Calculated properties

Task: estimate the ωB97X-D3(BJ) result for the formation of IrH(CO)2 and GeH3OC(CH3)(CHC(CH3)(O)) from Ir(acac)(CO)2 and GeH4 via gas-phase ligand exchange (acac: acetylacetonate).
Answer: Ir–O bond distance (reacting bond, first reactant) 2.04 Å, Mayer bond order of the reacting Ir-O bond in the first reactant 0.94, Hirshfeld partial charge on the Ir atom of the first reactant 0.09 e, second reactant's reacting Ge–H bond length 1.53 Å, Mayer's bond order for the reacting germanium-hydrogen bond in the second-listed reactant 0.96 and Hirshfeld (stockholder) charge of germanium in the second reactant 0.24 e

Q: What does ωB97X-D3(BJ) give for the transition state of the gas-phase ligand exchange Ir(hfac)(CO)2 + AlCl3 → IrCl(CO)2 + Al(hfac)Cl2 (singlet path, step 2 of 2; hfac: hexafluoroacetylacetonate)?
A: The r(Ir–O) of the scissile bond is 2.36 Å, the bond order (Mayer) of the Ir–O bond broken on going from reactants to products is 0.09, the r(Al–Cl) of the scissile bond is 2.37 Å, the bond order (Mayer) of the Al–Cl bond broken on going from reactants to products is 0.62, the r_Ir–Cl (bond formed during the reaction) is 2.37 Å and the MBO of the Ir–Cl bond that forms in the reaction is 0.53.